Calculated properties

| formula | symmetry | method | result | measured |
|---|---|---|---|---|
| ordered Hf$_{0.5}$Zr$_{2.5}$N$_2$ | C2/m, monoclinic | r2SCAN | D$_{calc}$ 7.93 g/cc; ΔE vs. competing phases 52 meV atom⁻¹; crystal binding energy relative to isolated atoms 6.97 eV/atom; electronic DOS g(E$_F$) 0.49 per eV per atom | - |
| Nb3Al3C | Fd-3m | r2SCAN | D$_{calc}$ 6.02 g/cc; ΔE vs. competing phases 34 meV atom⁻¹; crystal binding energy relative to isolated atoms 5.89 eV/atom; electronic DOS g(E$_F$) 0.39 per eV per atom | - |
| KBC$_7$ | P6/mmm, hexagonal | r2SCAN | D$_{calc}$ 1.87 g/cc; ΔE vs. competing phases 86 meV atom⁻¹; crystal binding energy relative to isolated atoms 6.76 eV/atom; electronic DOS g(E$_F$) 0.23 per eV per atom | - |
| forsterite (Mg$_2$SiO$_4$) | - | r2SCAN | D$_{calc}$ 3.25 g/cc; ΔE vs. competing phases -27 meV atom⁻¹; crystal binding energy relative to isolated atoms 5.85 eV/atom | density = 3.22 g/cm³ (olivine) |